Compound  Case  Theory  Remark  Computed doping-induced band gap change between the host-like band edges [eV]
2H-phase MoSe₂ (P63/mmc) with 2.08% Cl-for-Se substitution (dopant concentration 6.7×10²⁰ cm⁻³)  neutral dopants periodically arranged in the layered bulk, cell fixed to the undoped r2SCAN+rVV10 one, spin-orbit interaction omitted  r2SCAN on r2SCAN+rVV10 geometries  the same calculation in HSE06 missed its lab check  -0.028